First-principles data

With r²SCAN, we obtain for InS in Fm-3m (on the lattice of InSe) a DOS within ~0.2 eV of EF of 0.525 states/eV per atom.
Calculations on NiAs-type molybdenum mononitride with rSCAN yield a DOS within ~0.2 eV of EF of 0.449 states/eV per atom and an average Fermi velocity of 7.230 10⁵ m/s.
With PBEsol, we obtain for C2GeSi2Sn in No. 44 (uniaxially strained by +1% along [010], zero transverse strain) a DOS within ~0.2 eV of EF of 0.269 states/eV per atom, a ΔE vs. the undeformed cell of 0.718 meV atom⁻¹ and an axial stress under uniaxial loading (tensile positive) of 1.403 GPa.
With r²SCAN, we obtain for CuZn2O3 in P3m1 a DOS within ~0.2 eV of EF of 0.486 states/eV per atom.
Calculations on GdIn in No. 221 with PBEsol (remark: doubtful) yield a DOS within ~0.2 eV of EF of 0.738 states/eV per atom and a spin polarization around the Fermi energy of -42.71 %.
Calculations on CaMoO3 in No. 63 with PW91 yield a DOS within ~0.2 eV of EF of 0.448 states/eV per atom.
With PBE+D3(BJ), we obtain for hexagonal gallium telluride a DOS within ~0.2 eV of EF of 0.018 states/eV per atom, a shear modulus (VRH average) of 17.43 GPa, an E_VRH of 43.10 GPa, a single-crystal elastic constant C11 of 72.96 GPa, a single-crystal elastic constant C12 of 19.78 GPa and a single-crystal elastic constant C13 of 10.21 GPa.
With r²SCAN, we obtain for Au2In in No. 194 a DOS within ~0.2 eV of EF of 0.249 states/eV per atom.